Simulation summary

With r²SCAN, we obtain for Sn2PtBa (Cmcm) a density ρ of 8.57 g/cm³, an E_hull (compound itself excluded from the hull) of 0 meV per atom, an atomization energy per atom of 4.35 eV atom⁻¹ and a N(EF) of 0.37 per eV per atom.

Calculations on Hf2Ta2C3 (C2/m) (compare: mixture) with RPBE yield a V0 (RPBE) of 13.62 Å3/atom and a ΔEf (RPBE) of -0.734 eV atom⁻¹.